formula & theory & ΔE$_{v}$ (RbF relative to BaSiO$_{3}$) [eV] & ΔE$_{c}$ (RbF relative to BaSiO$_{3}$) [eV] \\
\hline
Fm-3m RbF(100) on P212121 BaSiO3(001) & r²SCAN+rVV10 with HSE06 band edges & -2.02 & -0.735 \\